DFT results

HfO2 monovacancy (3-fold coordinated site, Δμ(O) = −3 eV)
functional: VASP (PBEsol, Makov-Payne)
relaxation energy of the first electron: 1.08 eV
optical depth of the first electron: 2.56 eV
binding energy: 0.000 eV